Simulation summary

Compound; Space group; Case; Functional; Result
trigonal SrNiTeO6; P312; temp. 300 K; r²SCAN+U; "percentage ratio of third-order to harmonic forces under classical thermal sampling 13; percentage share of four-phonon interactions in the scattering of heat-conducting phonons 5; tunnelling contribution as a percentage of thermal conductivity 1"
AgIn3Sb2Te2; P-4m2; holes; HSE06 with spin–orbit coupling; "highest power factor normalised by the relaxation time at 300 K 4.3 ×10¹⁰ W/(m K² s); highest power factor normalised by the relaxation time at 600 K 12 ×10¹⁰ W/(m K² s); highest power factor normalised by the relaxation time at 900 K 20 ×10¹⁰ W/(m K² s)"